Crystal	Theory	Remark	σ_sites of the minimum single-hop barrier for H moving from a metal to a hydroxyl, q = -1 [eV]
H interstitial in 1:1:1 (In:Ga:Sn) amorphous In-Ga-Sn oxide	HISS	a learned potential made the glass; not checked against measurements; in r2SCAN it would probably ionise first at some sites; a larger cell would probably lower r2SCAN's barrier at some sites	0.44